Formula	Symmetry	Case	observed	Theory	Remark	Result
(100)-oriented orthorhombic Ga2BAsSb2 surface	Imm2, #44	4.0 Å thick	-	r2SCAN	-	ionization energy 4.98 eV
Zr8C3N5	Cm	-	-	PBEsol	-	lattice constant a 10.79 Å; lattice constant b 3.251 Å; lattice constant c 11.26 Å; β of the conventional cell 100.0 °
LiCl	P63mc	(10-10) surface, 10.2 Å film	bulk LiCl (NaCl structure, Fm-3m): band gap 9.4 eV	r2SCAN	-	calculated band gap 6.49 eV
Co2GeSi	P21	(001) surface, 13.7 Å film	-	PBEsol	-	work function 4.57 eV
trigonal Sn3S2Se4	P3m1, #156	Hf_Sn (site 3 of 3), substituted fraction x = 1/12	-	HSE06	-	calculated widest gap near the Fermi level 0.980 eV; calculated gap between filled and empty levels 0.980 eV
chalcopyrite ZnGeAs2	I-42d, #122	As_Ge[0], 32-atom cell, μ_i = μ_i(pure element)	-	PBE	doubtful: it includes the strain energy of another functional's geometry	formation energy 1.00 eV
rhombohedral ordered HgS0.5Te0.5	R3m, #160	As_Te, substituted fraction x = 1/7	-	PBEsol	-	substitution energy 0.68 eV
TaWS2Se2	P3m1	-	-	rev-vdW-DF2	-	lattice constant a 3.310 Å; lattice constant c 12.61 Å
Na3LiO2	Pn-3m	-	-	LDA	-	volume 12.2 Å³/atom
(010)-oriented orthorhombic TiNbSi4 surface	Amm2, #38	5.3 Å thick	-	PBEsol	-	surface energy 2.19 J/m2
zinc-blende InSb	F-43m	-	a = 6.479 Å (zincblende), density 5770 kg/m³ (cubic -43m)	PBEsol	-	lattice constant a 6.513 Å; density 5.689 g/cm³; mean distance to the nearest neighbour 2.820 Å; shortest distance between two atoms 2.820 Å
BiSb3S2Te4	Cm	Se substituting for S (next to 3 Bi), 1 in 6	-	SevenNet-0+D3(BJ) (machine-learned potential)	-	substitution energy 0.03 eV